Calculated properties

[r2SCAN-D4//ωB97X-D3(BJ)] gaseous Cu(dmae)2, name: bis(2-dimethylaminoethoxo)copper (remark: not checked against measurements; the double hybrid and the other functionals disagree): vertical photodetachment energy of the anion in its rearranged form = 2.19 eV
[PBE0-D3(BJ)//ωB97X-D3(BJ)] gaseous CoCp(CO)(NCMe), name: (acetonitrile)(carbonyl)(cyclopentadienyl)cobalt (remark: not checked against measurements): anion vertical detachment energy (anion consists of loosely bound fragments) = 1.72 eV
[B2GP-PLYP-D3(BJ)//ωB97X-D3(BJ)] gaseous Si(OMe)3(Me-amd), name: (N,N'-dimethylacetamidinato)trimethoxysilane (remark: not checked against measurements; the ion is at best metastable): vertical detachment energy (VDE) of the anion = 0.91 eV
[ωB97M-V//ωB97X-D3(BJ)] gaseous ZrF4(NCMe), name: (acetonitrile)tetrafluorozirconium (remark: not checked against measurements): vertical photodetachment energy of the anion in its rearranged form = 3.09 eV
[B2GP-PLYP-D3(BJ)//ωB97X-D3(BJ)] gaseous Sn(OH)(iPr-amd), name: (N,N'-diisopropylacetamidinato)(hydroxo)tin (remark: not checked against measurements; the ion is at best metastable): vertical detachment energy (VDE) of the anion = 0.81 eV
[B2GP-PLYP-D3(BJ)//ωB97X-D3(BJ)] gaseous Co(C2Me2)(CO)2(NO), name: (2-butyne)dicarbonyl(nitrosyl)cobalt (remark: not checked against measurements; the double hybrid and the other functionals disagree; an electronic state is unsure): vertical detachment energy (VDE) of the anion = 2.19 eV
[r2SCAN-D4//ωB97X-D3(BJ)] gaseous Co(CO)2(NO)(OH2), name: aquadicarbonyl(nitrosyl)cobalt (remark: not checked against measurements; an electronic state is unsure): anion vertical detachment energy (anion consists of loosely bound fragments) = 2.61 eV
[r2SCAN-D4//ωB97X-D3(BJ)] gaseous Mg(OH)(dmap), name: (1-dimethylamino-2-propoxo)(hydroxo)magnesium (remark: not checked against measurements; the ion is at best metastable): vertical detachment energy (VDE) of the anion = 0.66 eV